First-principles data

NbCo4Ir intermetallic (F-43m, No. 216)
functional: r2SCAN meta-GGA
shear modulus G: 92.2 GPa
elastic modulus (E): 246 GPa
lateral contraction ratio ν: 0.33
density ρ: 11.6 g/cm³
K: 244 GPa
universal elastic anisotropy (AU): 0.02

Cu4In intermetallic (Imma, No. 74)
functional: r2SCAN meta-GGA
mean atomic volume: 13.4 Å³/atom

CuP2S6 (C2/c, No. 15)
functional: r2SCAN meta-GGA
density of states at the Fermi level: 0.46 per eV per atom

LaIn intermetallic (P4/mmm, No. 123)
functional: r2SCAN meta-GGA
In quadrupolar coupling magnitude: 205 MHz
max. NQR freq. (In): 34.2 MHz

RbTl2Ga3F12 (rubidium thallium gallium fluoride) (R-3m, No. 166)
functional: r²SCAN shifted to the HSE06 gap
n∞: 1.58
ion-clamped dielectric constant: 2.50
refractive index at 589 nm: 1.60
optical anisotropy Δn in the long-wavelength limit: 0.021
optical birefringence at 589 nm: 0.021
constringence: 47

SnRuIrO6 (tin ruthenium iridium oxide) (P42nm, No. 102)
functional: r2SCAN meta-GGA
Ir 5d PDOS per atom integrated over occupied states: 6.7
centre of gravity of the occupied Ir 5d states with respect to the top of the valence band: -3.59 eV
O 2p PDOS per atom integrated over occupied states: 4.9
centre of gravity of the occupied O 2p states with respect to the top of the valence band: -4.77 eV

AcHI (R-3m)
functional: r²SCAN+rVV10
maximum ρλ over the transport axes: 838 ×10⁻¹⁶ Ω m²

Am5Ru2O12 (americium ruthenium oxide) (C2/m, No. 12)
functional: r2SCAN meta-GGA
magnetization: 1.11 T
degree of spin polarisation at the Fermi energy: 100 %

Fr2LiCrF6 (P-3m1)
functional: r²SCAN+U
Cr spin moment magnitude (with SOC): 2.40 μ_B
total spin magnetization with SOC: 3.00 μB per formula unit

DyGa6 (P4/nbm)
functional: r2SCAN meta-GGA
density ρ: 7.35 g/cm³

NiTi2Te4 (C2/m)
functional: r2SCAN meta-GGA
magnetization: 0.004 T
degree of spin polarisation at the Fermi energy: 57 %

Hf5P6 (C2/m)
functional: r2SCAN meta-GGA
interband ε2 at 0.5 eV: 19
interband ε2 at 0.75 eV: 12
interband ε2 at 1 eV: 10
interband ε2 at 1.25 eV: 9.2
interband ε2 at 1.5 eV: 12
interband ε2 at 2 eV: 10

LiEu2Pd4Si3 (lithium europium palladium silicide) (P-4m2, No. 115)
functional: r2SCAN meta-GGA
mean atomic volume: 18.0 Å³/atom

Ni2PtSi (nickel platinum silicide) (Fmmm, No. 69)
functional: r2SCAN meta-GGA
density of states at the Fermi level: 0.30 per eV per atom

BiZrTaO6 (bismuth zirconium tantalum oxide) (P-31c, No. 163)
functional: r2SCAN meta-GGA
principal component of the electric field gradient at the bismuth site: -3.85 ×10²¹ V/m²
electric field gradient asymmetry η at the bismuth nucleus: 0.00
Bi quadrupolar coupling magnitude: 39.3 MHz
max. NQR freq. (Bi): 6.55 MHz
principal component of the electric field gradient at the zirconium site: 6.04 ×10²¹ V/m²
electric field gradient asymmetry η at the zirconium nucleus: 0.00

Ti6Ni5Pt (P-1)
functional: r2SCAN meta-GGA
DOS(EF) (with SOC): 0.78 per eV per atom
cohesive energy per atom with spin-orbit coupling (SOC): 5.13 eV atom⁻¹

Ba2LaGaS5 (barium lanthanum gallium sulfide) (Cmc21, No. 36)
functional: r²SCAN+rVV10
principal component of the electric field gradient at the lanthanum site: 3.67 ×10²¹ V/m²
electric field gradient asymmetry η at the lanthanum nucleus: 0.10
La quadrupolar coupling magnitude: 18.3 MHz
max. NQR freq. (La): 3.91 MHz
principal component of the electric field gradient at the gallium site: -6.24 ×10²¹ V/m²
electric field gradient asymmetry η at the gallium nucleus: 0.12

Cu2AgTeO6 (C2/c, No. 15)
functional: HSE06 hybrid DFT
max abs(m) in Cu atomic spheres: 0.75 μ_B
max abs(m) in Ag atomic spheres: 0.44 μ_B
max abs(m) in O atomic spheres: 0.19 μ_B

La3CmO7 (Cmcm, No. 63)
functional: r2SCAN meta-GGA
theoretical VBM–CBM gap: 0.20 eV

ScTi2Pd2In3 intermetallic (Amm2, No. 38)
functional: r2SCAN meta-GGA
Ti quadrupolar coupling magnitude: 19.7 MHz
max. NQR freq. (Ti): 4.10 MHz
principal component of the electric field gradient at the palladium site: 4.68 ×10²¹ V/m²
electric field gradient asymmetry η at the palladium nucleus: 0.95
Pd quadrupolar coupling magnitude: 74.8 MHz
max. NQR freq. (Pd): 19.9 MHz

La2Rh4GaGe3 (lanthanum rhodium gallium germanide) (P-4m2, No. 115)
functional: r2SCAN meta-GGA
shear modulus G: 39.8 GPa
elastic modulus (E): 109 GPa
lateral contraction ratio ν: 0.37
density ρ: 8.72 g/cm³
K: 138 GPa
universal elastic anisotropy (AU): 0.18

Tl5Te3 (thallium telluride) (I4/mcm, No. 140)
functional: r²SCAN+rVV10
R at λ = 450 nm: 55 %
R at λ = 550 nm: 52 %
R at λ = 633 nm: 47 %
R at λ = 650 nm: 46 %

Ti8PdSn2 (C2/m)
functional: r2SCAN meta-GGA
Sn 5p PDOS per atom integrated over occupied states: 3.3
occupied Sn 5p band centre relative to EF: -3.13 eV

TiP2Se6 (R3, No. 146)
functional: HSE06 hybrid DFT
theoretical VBM–CBM gap: 1.94 eV